Calculated properties

Tb<sub>2</sub>NiAs<sub>2</sub> (terbium nickel arsenide) [P6<sub>3</sub>/mmc] was studied in r²SCAN, where its mean interband ε2 from 800 to 2500 nm equals 14.
the Ti-Pd-Pt compound TiPd<sub>5</sub>Pt<sub>6</sub> [Immm] was studied in r²SCAN, where its mean interband ε2 from 800 to 2500 nm equals 73.
the Ag-Au-Sn compound Ag<sub>2</sub>Au<sub>6</sub>Sn [C2/m] was studied in r²SCAN, where its mean interband ε2 from 800 to 2500 nm equals 40.
Within r²SCAN, BaRhGe (barium rhodium germanide) [P2<sub>1</sub>/c] is found to have a mean interband ε2 from 800 to 2500 nm of 23.
Within r²SCAN, Nb<sub>12</sub>Al<sub>3</sub>Sb (niobium aluminum antimonide) [Pmmm] is found to have a mean interband ε2 from 800 to 2500 nm of 50.
CaRh<sub>6</sub>P<sub>4</sub> (calcium rhodium phosphide) [P-6m2] was studied in r²SCAN, where its mean interband ε2 from 800 to 2500 nm equals 26.
Within r2SCAN+rVV10, La<sub>3</sub>ZrSb<sub>5</sub> (lanthanum zirconium antimonide) [P6<sub>3</sub>/mcm] is found to have a mean interband ε2 from 800 to 2500 nm of 18.
Within r²SCAN, the Hf-Ni-Pd compound HfNiPd [I4mm] is found to have a mean interband ε2 from 800 to 2500 nm of 21.